HfRh (Pm-3m) | DFT-PBEsol | density 13.84 g/cm³ | states at Fermi level 0.91 per eV per atom
Fe2Ba3O5Br2 (#139) | DFT-r2SCAN | density 5.69 g/cm³ | energy above competing phases 44 meV/atom | cohesive energy 5.08 eV/atom
MnPdTe (F-43m) | DFT-r2SCAN | density 7.61 g/cm³ | energy above competing phases 50 meV/atom | cohesive energy 3.66 eV/atom | states at Fermi level 0.02 per eV per atom
Zn2Co3Se5 (I-4m2) | DFT-r2SCAN | density 5.35 g/cm³ | cohesive energy 3.49 eV/atom
AlCo3 (#225) | DFT-r2SCAN | density 7.48 g/cm³ | energy above competing phases 42 meV/atom | cohesive energy 4.67 eV/atom | states at Fermi level 0.71 per eV per atom
iron trifluoride (FeF3) (#190) | r2SCAN+U | density 3.90 g/cm³ | energy above competing phases 121 meV/atom; vs experiment: FeF3 (hexagonal): density 3.52 g/cm³
ZrCuSiAs-type MnLaAsO | r2SCAN+rVV10 | density 6.25 g/cm³ | energy above competing phases -186 meV/atom | cohesive energy 5.62 eV/atom
NiCuLa2O5 (#123) | DFT-r2SCAN | density 7.07 g/cm³ | energy above competing phases 90 meV/atom | cohesive energy 5.81 eV/atom
BaFe2P2 (I4/mmm) | DFT-r2SCAN | density 5.35 g/cm³ | energy above competing phases -122 meV/atom | cohesive energy 4.44 eV/atom | states at Fermi level 0.13 per eV per atom
lanthanum monobromide (LaBr) (#166) | DFT-r2SCAN | density 4.82 g/cm³ | cohesive energy 4.14 eV/atom
B2 nickel monoaluminide (#221) | DFT-r2SCAN | density 6.06 g/cm³ | energy above competing phases -57 meV/atom | cohesive energy 4.80 eV/atom | states at Fermi level 0.39 per eV per atom; vs experiment: density 5.86 g/cm³
ZnNdPO (#166) | DFT-r2SCAN | density 5.99 g/cm³ | energy above competing phases -94 meV/atom